Simulation summary

PBEsol ΔSCF on r2SCAN+rVV10 geometries predicts that a surface Hf atom (bonded to 6 O, and to O of the adsorbate; 1.5 Å below the adsorbate-free surface's top heavy atom) beside the adsorbed product of the step O-HfBr3* + H2O → O-HfBr2(OH)* + HBr (earlier: HfBr4 binds at O-H and loses Br as HBr) on hydroxylated monoclinic HfO2(-111), with 2.3 terminal OH and 2.3 bridging OH per nm² (coverage 0.76 per nm²) (remark: its lab check passed, but had no case like this; its calibration, in a metal, may not carry over; the product may have lower forms; less sure for a transition metal in a compound) has a Hf 4f7/2 binding energy (referenced to the vacuum level of the adsorbate-free surface, calibrated to one measured line) of 21.12 eV.